First-principles data

r2SCAN run on Pd2InGa (#194), Sn_{In}, site fraction 1/8 finished: substitution energy E_sub = 0.0 eV
LDA run on BaSr2Cu (#160), La_{Sr} (site 2 of 2), site fraction 1/14 (remark: doubtful: it includes the strain energy of another functional's geometry) finished: substitution energy E_sub = 0.3 eV
r2SCAN+rVV10 run on In3Ga2P4As (I-4m2), Zn substituting for In (next to 2 As and 2 P), 1 in 9 finished: substitution energy E_sub = 0.6 eV
PBEsol run on rhombohedral BaBiO3, Zn_{Bi} (site 2 of 2), site fraction 1/6 finished: substitution energy E_sub = 0.3 eV